{"compound": "HgCu2SbS4", "space_group": "Fmm2", "method": "TM", "density of states within about 0.4 eV of the Fermi level [states/eV per atom]": 0.321}
{"compound": "MgCdZnO3", "space_group": "P63mc", "system": "neutral O vacancy (next to 1 Mg and 3 Zn), 48-atom cell", "method": "PBEsol", "computed gap between filled and empty levels [eV]": 0.000}
{"compound": "CsRbTe3", "space_group": "No. 36", "method": "PBEsol", "hole mass (harmonic mean over directions) [m_e]": 0.510}
{"compound": "Ti2InN", "space_group": "P63/mmc", "system": "Na substituting for In, 1 in 8", "method": "PBEsol", "substitution energy [eV]": 1.7}
{"compound": "Sc5Sn3", "space_group": "No. 193", "system": "Ge substitutional on Sn (GeSn), with 8.33% germanium", "method": "HSE06", "density of states within about 0.4 eV of the Fermi level [states/eV per atom]": 0.473}
{"compound": "ZrCo4Ge6", "space_group": "No. 121", "method": "N12", "computed band gap [eV]": 0.0}
{"compound": "TiTaCo2Al4", "space_group": "No. 99", "method": "PBEsol", "density of states within about 0.4 eV of the Fermi level [states/eV per atom]": 0.696, "shear modulus (Hill average) [GPa]": 80.02, "Young's modulus (Hill average) [GPa]": 201.7, "elastic constant C11 [GPa]": 225.2, "elastic constant C12 [GPa]": 117.1, "elastic constant C13 [GPa]": 88.90}
{"compound": "Sr3Au4Cu2", "space_group": "No. 12", "system": "(001) face, 8.4-Å-thick slab", "method": "r²SCAN+D3(BJ)-ATM+SOC", "surface energy [J/m2]": 0.8}